r2SCAN+rVV10 predicts that CaZrF6 [P42/m] has a calculated smallest direct gap of 7.33 eV.